| Crystal | Case | Method | Remark | Result |
|---|---|---|---|---|
| AlN (wurtzite), B content 4.17% of cation sites | (0001) film, in-plane biaxial strain +1%, a single quasi-random Al46B2N48 configuration | r2SCAN+rVV10 | - | effective coordination number of Al 4.0; mean bond length of Al 1.895 Å; effective coordination number of B 4.0; mean bond length of B 1.673 Å; effective coordination number of N 3.9; mean bond length of N 1.879 Å |
| planar-constrained hexagonal h-AlN with 25% of the cations replaced by Ca and 25% by Si | zero external stress, random alloy modelled by one Al24Ca12Si12N48 SQS | r2SCAN+rVV10 | - | effective coordination number of Al 4.0; mean bond length of Al 1.928 Å; effective coordination number of Ca 4.6; mean bond length of Ca 2.290 Å; effective coordination number of Si 3.7; mean bond length of Si 1.778 Å |
| rs-AlN with 4.17 cation% Mg and 4.17 cation% Ti | zero external stress, random alloy modelled by one Al44Mg2Ti2N48 SQS | r2SCAN+rVV10 | - | effective coordination number of Al 6.0; mean bond length of Al 2.022 Å; effective coordination number of Ti 5.9; mean bond length of Ti 2.044 Å; effective coordination number of Mg 6.0; mean bond length of Mg 2.108 Å |
| wurtzite AlN with Sr on 4.17% of the cation sites and Hf on 4.17% of the cation sites | stress-free, one quasi-random Al44Sr2Hf2N48 cell | r2SCAN+rVV10 | - | effective coordination number of Al 4.0; mean bond length of Al 1.899 Å; effective coordination number of Sr 4.0; mean bond length of Sr 2.352 Å; effective coordination number of Hf 4.0; mean bond length of Hf 2.040 Å |
| layered hexagonal (held flat) AlN with Zn on 4.17% of the cation sites and Si on 4.17% of the cation sites | stress-free, one quasi-random Al44Zn2Si2N48 cell | r2SCAN+rVV10 | - | effective coordination number of Al 4.6; mean bond length of Al 1.943 Å; effective coordination number of Zn 4.7; mean bond length of Zn 2.050 Å; effective coordination number of Si 4.5; mean bond length of Si 1.840 Å |
| layered hexagonal phase of Al0.75Sc0.25N with a gallium cation fraction of 8.33%, constrained to stay flat | in-plane cell vectors of the wurtzite phase's (0001) plane scaled by -1% biaxial strain, one special quasi-random Al32Sc12Ga4N48 cell | r2SCAN+rVV10 | - | effective coordination number of Al 3.3; mean bond length of Al 1.818 Å; effective coordination number of Ga 3.2; mean bond length of Ga 1.837 Å; effective coordination number of Sc 4.1; mean bond length of Sc 2.018 Å |
| (Zn, Ti)-codoped w-AlN with Zn on 8.33% and Ti on 8.33% of cation sites | (0001) film, in-plane biaxial strain -3%, a single quasi-random Al40Zn4Ti4N48 configuration | r2SCAN+rVV10 | - | effective coordination number of Al 4.0; mean bond length of Al 1.862 Å; effective coordination number of Zn 4.0; mean bond length of Zn 1.992 Å; effective coordination number of Ti 4.0; mean bond length of Ti 1.899 Å |
| monoclinic (P21/c) HfO2 with Al on 6.25% of the cation sites and compensating vacancies on 1.56% of the O sites | clamped to the polar phase's (111) plane at +1% biaxial strain, in its own lowest orientation, one quasi-random Hf30Al2O63 cell | r2SCAN+rVV10 | the monoclinic phase is strongly distorted | effective coordination number of Al 4.7; mean bond length of Al 1.879 Å; effective coordination number of Hf 6.0; mean bond length of Hf 2.105 Å; effective coordination number of O 3.0; mean bond length of O 2.090 Å |
| wurtzite Al0.75Sc0.25N with Zn on 4.17% of the cation sites and Zr on 4.17% of the cation sites | stress-free, one quasi-random Al32Sc12Zr2Zn2N48 cell | r2SCAN+rVV10 | - | effective coordination number of Al 4.0; mean bond length of Al 1.903 Å; effective coordination number of Zr 4.0; mean bond length of Zr 2.056 Å; effective coordination number of Sc 4.0; mean bond length of Sc 2.078 Å |
| rock salt Al0.75Sc0.25N with Be on 4.17% of the cation sites and O on 4.17% of the anion sites | stress-free, one quasi-random Al34Sc12Be2N46O2 cell | r2SCAN+rVV10 | - | effective coordination number of Al 5.8; mean bond length of Al 2.050 Å; effective coordination number of Sc 5.9; mean bond length of Sc 2.148 Å; effective coordination number of Be 3.0; mean bond length of Be 1.731 Å |
| (Ca, V)-codoped w-AlN with Ca on 8.33% and V on 4.17% of cation sites | zero external stress, random alloy modelled by one Al42Ca4V2N48 SQS | r2SCAN+rVV10 | - | effective coordination number of Al 3.9; mean bond length of Al 1.896 Å; effective coordination number of Ca 4.0; mean bond length of Ca 2.234 Å; effective coordination number of V 3.7; mean bond length of V 1.812 Å |
| (Be, Hf)-codoped w-AlN with Be on 25% and Hf on 25% of cation sites | zero external stress, random alloy modelled by one Al24Be12Hf12N48 SQS | r2SCAN+rVV10 | - | effective coordination number of Al 3.9; mean bond length of Al 1.894 Å; effective coordination number of Be 3.3; mean bond length of Be 1.757 Å; effective coordination number of Hf 4.2; mean bond length of Hf 2.064 Å |
| planar-constrained hexagonal h-AlN with 12.5% of the cations replaced by Mg and 12.5% by Hf | zero external stress, random alloy modelled by one Al36Mg6Hf6N48 SQS | r2SCAN+rVV10 | - | effective coordination number of Al 4.5; mean bond length of Al 1.957 Å; effective coordination number of Hf 4.8; mean bond length of Hf 2.079 Å; effective coordination number of Mg 4.9; mean bond length of Mg 2.095 Å |
| layered hexagonal (held flat) AlN with Mg on 12.5% of the cation sites and Ti on 12.5% of the cation sites | stress-free, one quasi-random Al36Mg6Ti6N48 cell | r2SCAN+rVV10 | - | effective coordination number of Al 4.6; mean bond length of Al 1.952 Å; effective coordination number of Ti 4.7; mean bond length of Ti 1.979 Å; effective coordination number of Mg 4.9; mean bond length of Mg 2.076 Å |
| rock-salt AlN with 18.8% Ge substitution and 6.25% compensating cation vacancies (both per cation site) | zero external stress, random alloy modelled by one Al36Ge9N48 SQS | r2SCAN+rVV10 | - | effective coordination number of Al 5.9; mean bond length of Al 2.021 Å; effective coordination number of Ge 5.7; mean bond length of Ge 1.987 Å; effective coordination number of N 5.5; mean bond length of N 2.015 Å |
| Al- and V-codoped o-ZrO2 (Pca2₁), Al at 9.38% and V at 9.38% of the cation sublattice | zero external stress, random alloy modelled by one Zr26Al3V3O64 SQS | r2SCAN+rVV10 | the polar phase is strongly distorted | effective coordination number of Al 4.8; mean bond length of Al 1.902 Å; effective coordination number of Zr 6.2; mean bond length of Zr 2.122 Å; effective coordination number of V 4.5; mean bond length of V 1.807 Å |
| tetragonal (P42/nmc) ZrO2 with Al on 3.12% of the cation sites, Ga on 3.12% of the cation sites and compensating vacancies on 1.56% of the O sites | stress-free, one quasi-random Zr30AlGaO63 cell | r2SCAN+rVV10 | - | effective coordination number of Al 4.0; mean bond length of Al 1.822 Å; effective coordination number of Zr 6.5; mean bond length of Zr 2.145 Å; effective coordination number of Ga 4.0; mean bond length of Ga 1.898 Å |
| La-doped rocksalt Al0.75Sc0.25N with 4.17% of the cation sites substituted | zero external stress, random alloy modelled by one Al34Sc12La2N48 SQS | r2SCAN+rVV10 | - | effective coordination number of Al 5.6; mean bond length of Al 2.059 Å; effective coordination number of Sc 5.8; mean bond length of Sc 2.175 Å; effective coordination number of La 5.9; mean bond length of La 2.327 Å |
| rock salt AlN with Mg on 8.33% of the cation sites and Zr on 8.33% of the cation sites | stress-free, one quasi-random Al40Mg4Zr4N48 cell | r2SCAN+rVV10 | - | effective coordination number of Al 5.9; mean bond length of Al 2.040 Å; effective coordination number of Zr 5.9; mean bond length of Zr 2.141 Å; effective coordination number of Mg 5.9; mean bond length of Mg 2.127 Å |
| Gd-doped rocksalt Al0.83Sc0.17N with 2.08% of the cation sites substituted | zero external stress, random alloy modelled by one Al39Sc8GdN48 SQS | r2SCAN+rVV10 | - | effective coordination number of Al 5.9; mean bond length of Al 2.052 Å; effective coordination number of Sc 5.9; mean bond length of Sc 2.143 Å; effective coordination number of Gd 5.9; mean bond length of Gd 2.224 Å |
| (In, Y)-codoped w-AlN with In on 8.33% and Y on 8.33% of cation sites | zero external stress, random alloy modelled by one Al40In4Y4N48 SQS | r2SCAN+rVV10 | - | effective coordination number of Al 4.0; mean bond length of Al 1.904 Å; effective coordination number of In 4.0; mean bond length of In 2.127 Å; effective coordination number of Y 4.0; mean bond length of Y 2.193 Å |
| (Ga, Lu)-codoped w-AlN with Ga on 8.33% and Lu on 8.33% of cation sites | zero external stress, random alloy modelled by one Al40Ga4Lu4N48 SQS | r2SCAN+rVV10 | - | effective coordination number of Al 4.0; mean bond length of Al 1.897 Å; effective coordination number of Ga 4.0; mean bond length of Ga 1.959 Å; effective coordination number of Lu 4.0; mean bond length of Lu 2.127 Å |
| wurtzite Al0.75Sc0.25N with 2.08% Mg on the cation sublattice and 2.08% O on the anion sublattice | zero external stress, random alloy modelled by one Al35Sc12MgN47O SQS | r2SCAN+rVV10 | - | effective coordination number of Al 4.0; mean bond length of Al 1.901 Å; effective coordination number of Sc 4.0; mean bond length of Sc 2.071 Å; effective coordination number of Mg 4.0; mean bond length of Mg 2.035 Å |
| layered hexagonal phase of AlN with a chromium cation fraction of 16.7%, constrained to stay flat | zero external stress, random alloy modelled by one Al40Cr8N48 SQS | r2SCAN+rVV10 | an electronic state is unsure | effective coordination number of Al 4.7; mean bond length of Al 1.950 Å; effective coordination number of Cr 4.9; mean bond length of Cr 2.011 Å; effective coordination number of N 4.8; mean bond length of N 1.959 Å |
| (Zn, Ti)-codoped w-AlN with Zn on 16.7% and Ti on 16.7% of cation sites | (0001) film, in-plane biaxial strain +2%, a single quasi-random Al32Zn8Ti8N48 configuration | r2SCAN+rVV10 | - | effective coordination number of Al 3.9; mean bond length of Al 1.906 Å; effective coordination number of Zn 3.9; mean bond length of Zn 2.043 Å; effective coordination number of Ti 3.9; mean bond length of Ti 1.934 Å |
| (Li, P)-codoped w-AlN with Li on 4.17% and P on 4.17% of cation sites | zero external stress, random alloy modelled by one Al44Li2P2N48 SQS | r2SCAN+rVV10 | - | effective coordination number of Al 3.9; mean bond length of Al 1.883 Å; effective coordination number of Li 3.9; mean bond length of Li 2.022 Å; effective coordination number of P 4.0; mean bond length of P 1.685 Å |
| (Ca, Si)-codoped w-AlN with Ca on 16.7% and Si on 16.7% of cation sites | (0001) film, in-plane biaxial strain -3%, a single quasi-random Al32Ca8Si8N48 configuration | r2SCAN+rVV10 | - | effective coordination number of Al 3.8; mean bond length of Al 1.869 Å; effective coordination number of Ca 4.0; mean bond length of Ca 2.227 Å; effective coordination number of Si 3.8; mean bond length of Si 1.754 Å |
| wurtzite AlN with Zn on 16.7% of the cation sites and Hf on 16.7% of the cation sites | (0001) film at +3% biaxial strain, one quasi-random Al32Zn8Hf8N48 cell | r2SCAN+rVV10 | - | effective coordination number of Al 3.9; mean bond length of Al 1.921 Å; effective coordination number of Zn 3.9; mean bond length of Zn 2.064 Å; effective coordination number of Hf 4.1; mean bond length of Hf 2.071 Å |
| layered hexagonal AlN (layers constrained to be planar) doped with 12.5% Zn on the cation sublattice and charge-compensated by 4.17% vacancies on the N sublattice | zero external stress, random alloy modelled by one Al42Zn6N46 SQS | r2SCAN+rVV10 | - | effective coordination number of Al 4.5; mean bond length of Al 1.940 Å; effective coordination number of Zn 3.9; mean bond length of Zn 2.025 Å; effective coordination number of N 4.6; mean bond length of N 1.947 Å |
| zinc blende Al0.83Sc0.17N doped with 4.17% In on the cation sites | zero external stress, random alloy modelled by one Al38Sc8In2N48 SQS | r2SCAN+rVV10 | - | effective coordination number of Al 4.0; mean bond length of Al 1.903 Å; effective coordination number of Sc 4.0; mean bond length of Sc 2.063 Å; effective coordination number of In 4.0; mean bond length of In 2.120 Å |
| (Mg, Si)-codoped w-AlN with Mg on 8.33% and Si on 8.33% of cation sites | (0001) film, in-plane biaxial strain -3%, a single quasi-random Al40Mg4Si4N48 configuration | r2SCAN+rVV10 | - | effective coordination number of Al 3.9; mean bond length of Al 1.857 Å; effective coordination number of Mg 4.0; mean bond length of Mg 1.989 Å; effective coordination number of Si 4.0; mean bond length of Si 1.758 Å |
| AlN (wurtzite), B content 8.33% of cation sites | (0001) film, in-plane biaxial strain +2%, a single quasi-random Al44B4N48 configuration | r2SCAN+rVV10 | - | effective coordination number of Al 4.0; mean bond length of Al 1.902 Å; effective coordination number of B 3.9; mean bond length of B 1.674 Å; effective coordination number of N 3.8; mean bond length of N 1.869 Å |